compound	case	method	remark	internal electric field along the film normal (positive along the polarization) [MV/cm]
shorted metal-ferroelectric-metal structure of Pca2_1 Hf0.5Zr0.5O2(001) with W(110) as top and bottom electrodes	8 cation planes thick, ordered alloy, bcc W strained to fit the film, abrupt single-domain model, polarization counted from cubic fluorite, with Ta in place of all the outermost cations and 1/2 O added for each outermost cation at its top interface, polarized toward the top interface	r²SCAN+rVV10	not checked against measurements	-1.9
short-circuited TiN(111)/Al0.67Sc0.33N(0001)/TiN(111) capacitor with a wurtzite film and N-terminated electrodes	8 cation planes in the film, cation-ordered with zigzag chains of the minority species, lattice mismatch taken up by straining the rock-salt TiN, sharp-interface monodomain model	RPBE on r²SCAN+rVV10 geometries	not checked against measurements; the electrode is strained by up to 5.6%	0.0
a shorted capacitor of polar (Pca21) Hf0.5Zr0.5O2 (001) between Zr-ended ZrB2(0001) electrodes	8 cation planes thick, ordered alloy, AlB2-type ZrB2 strained to fit the film, abrupt single-domain model, polarization counted from cubic fluorite	LDA on r²SCAN+rVV10 geometries	not checked against measurements; the film became distorted at an interface	-1.8
shorted Hf0.5Zr0.5O2-based FeCAP (Pca21 phase, (111) orientation) with CoSi2(111) electrodes terminated by silicon	monodomain ordered-alloy film 6 cation layers thick, fluorite-type CoSi2 strained into registry with it, atomically sharp interfaces, cubic fluorite taken as zero polarization	PBEsol on r²SCAN+rVV10 geometries	not checked against measurements	0.2
IrAl(001)/PbTiO3(001)/IrAl(001) capacitor (P4mm film, Ir-terminated electrodes) under short-circuit boundary conditions	single-domain PbO-terminated slab, 17 cation layers thick, CsCl-type IrAl constrained to the slab's in-plane lattice, abrupt contacts	LDA on r²SCAN+rVV10 geometries	not checked against measurements; the electrode is strained by up to 8.3%; sensitive to the k-mesh	-0.2
TiN/o-Hf0.5Zr0.5O2/TiN stack in short circuit ((001)-oriented Pca2_1 film, Ti-terminated (111) electrodes)	8 cation planes thick, ordered alloy, rock-salt TiN strained to fit the film, abrupt single-domain model, polarization counted from cubic fluorite, with 1/6 O removed for each outermost cation at its top interface, polarized toward the top interface	TASK on r²SCAN+rVV10 geometries	not checked against measurements; a band edge is near the Fermi level in r2SCAN+rVV10, so carriers may spill into the film	-4.3
Pt(001)/P4mm-BaTiO3(001)/Pt(001) junction in short circuit	25 cation planes thick, ending in TiO2, fcc Pt strained to fit the film, abrupt single-domain model	RPBE on r²SCAN+rVV10 geometries	not checked against measurements; carriers spilled into the film in r2SCAN+rVV10, so barriers and fields reflect a pinned band edge, not the interface	-1.1
a shorted capacitor of wurtzite AlN (0001) between Si-ended CoSi2(111) electrodes	8 cation planes thick, fluorite-type CoSi2 strained to fit the film, abrupt single-domain model	r²SCAN+rVV10	not checked against measurements; an electrode reconstructed	2.7
a shorted capacitor of wurtzite AlN (0001) between Ti-ended TiN(111) electrodes	8 cation planes thick, rock-salt TiN strained to fit the film, abrupt single-domain model	PBEsol in Quantum ESPRESSO on r²SCAN+rVV10 geometries	not checked against measurements; sensitive to spin	1.6
a shorted capacitor of polar (Pca21) HfO2 (001) between Si-ended WSi2(001) electrodes	8 cation planes thick, tetragonal WSi2 strained to fit the film, abrupt single-domain model, polarization counted from cubic fluorite	r²SCAN+rVV10	not checked against measurements	3.8
wurtzite AlN(0001) thin-film capacitor with its top and bottom Pt(111) electrodes shorted together	single-domain film of 12 cation layers, abrupt interfaces, fcc-Pt coherently strained to the film	LDA on r²SCAN+rVV10 geometries	not checked against measurements; an electrode reconstructed	-0.4
wurtzite Al0.75Sc0.25N(0001) thin-film capacitor with its top and bottom Cr(111) electrodes shorted together	film thickness: 8 cation planes, alloy order: zigzag minority-cation chains, electrodes: bcc Cr strained to the film, interfaces: abrupt, single domain	LDA on r²SCAN+rVV10 geometries	not checked against measurements; the electrode is strained by up to 7.1%; an electrode reconstructed; sensitive to spin	0.2
Pt(001)/P4mm-KNbO3(001)/Pt(001) junction in short circuit	17 cation planes thick, ending in NbO2, fcc Pt strained to fit the film, abrupt single-domain model	LDA on r²SCAN+rVV10 geometries	not checked against measurements; sensitive to the k-mesh; carriers spilled into the film in r2SCAN+rVV10, so barriers and fields reflect a pinned band edge, not the interface	-1.4
a shorted capacitor of wurtzite Al0.67Sc0.33N (0001) between Rh(110) electrodes	8 cation planes thick, ordered alloy with zigzag chains of the rarer cation, fcc Rh strained to fit the film, abrupt single-domain model	LDA on r²SCAN+rVV10 geometries	not checked against measurements; the electrode is strained by up to 5.0%	-4.8
wurtzite-phase AlN(0001) capacitor with SrO-terminated SrIrO3(001) top and bottom electrodes shorted together	cubic-phase perovskite SrIrO3 strained onto a film of 8 cation planes, atomically abrupt contacts, single-domain state	TASK on r²SCAN+rVV10 geometries	not checked against measurements; an electrode reconstructed; carriers spilled into the film in r2SCAN+rVV10, so barriers and fields reflect a pinned band edge, not the interface	-19.5
NiAl(001)/BaTiO3(001)/NiAl(001) capacitor (P4mm film, Ni-terminated electrodes) under short-circuit boundary conditions	16 cation planes thick, ending in TiO2 below and BaO above, CsCl-type NiAl strained to fit the film, abrupt single-domain model, polarized toward the top interface	PBEsol on r²SCAN+rVV10 geometries	not checked against measurements; a band edge is near the Fermi level in r2SCAN+rVV10, so carriers may spill into the film	-0.1
a shorted capacitor of polar (Pca21) HfO2 (111) between Si-ended CoSi2(111) electrodes	6 cation planes thick, fluorite-type CoSi2 strained to fit the film, abrupt single-domain model, polarization counted from cubic fluorite	LDA on r²SCAN+rVV10 geometries	not checked against measurements; the electrode is strained by up to 5.3%	1.8
shorted metal-ferroelectric-metal structure of Pca2_1 Hf0.5Zr0.5O2(001) with Mo(110) as top and bottom electrodes	8-cation-layer ordered-alloy film, bcc-Mo electrodes strained to the film lattice, monodomain, sharp interfaces, P relative to cubic fluorite, topmost cation layer fully substituted with Al, 1/2 O vacancies at the top interface per cation in that layer, P pointing toward the top electrode	r²SCAN+rVV10	not checked against measurements	-3.5
wurtzite AlN(0001) thin-film capacitor with its top and bottom Ag(111) electrodes shorted together	single-domain film of 8 cation layers, abrupt interfaces, fcc-Ag coherently strained to the film	r²SCAN+rVV10	not checked against measurements; the electrode is strained by up to 5.3%; an electrode reconstructed	-7.4
Pt(001)/P4mm-PbTiO3(001)/Pt(001) junction in short circuit	9 cation planes thick, ending in TiO2, fcc Pt strained to fit the film, abrupt single-domain model	RPBE on r²SCAN+rVV10 geometries	not checked against measurements; the film is so thin that its interfaces distort its middle; a band edge is near the Fermi level in r2SCAN+rVV10, so carriers may spill into the film	-3.8
a shorted capacitor of wurtzite Al0.67Sc0.33N (0001) between Al(001) electrodes	8 cation planes thick, ordered alloy with zigzag chains of the rarer cation, fcc Al strained to fit the film, abrupt single-domain model	r²SCAN+rVV10	not checked against measurements; an electrode reconstructed	3.7
a shorted capacitor of polar (Pca21) Hf0.5Zr0.5O2 (111) between Ru(0001) electrodes	8 cation planes thick, ordered alloy, hcp Ru strained to fit the film, abrupt single-domain model, polarization counted from cubic fluorite	PBEsol on r²SCAN+rVV10 geometries	not checked against measurements	0.9
short-circuited TiN(111)/GaN(0001)/TiN(111) capacitor with a wurtzite film and N-terminated electrodes	tFE = 8 cation layers, TiN (rock salt) strained to the FE, abrupt interfaces, single domain	LDA on r²SCAN+rVV10 geometries	not checked against measurements; the electrode is strained by up to 6.6%; an electrode reconstructed; sensitive to the k-mesh	-0.6
RuAl(001)/BaTiO3(001)/RuAl(001) capacitor (P4mm film, Ru-terminated electrodes) under short-circuit boundary conditions	single-domain BaO-terminated slab, 17 cation layers thick, CsCl-type RuAl constrained to the slab's in-plane lattice, abrupt contacts	PBEsol on r²SCAN+rVV10 geometries	not checked against measurements; the electrode is strained by up to 5.9%; carriers spilled into the film in r2SCAN+rVV10, so barriers and fields reflect a pinned band edge, not the interface	-0.6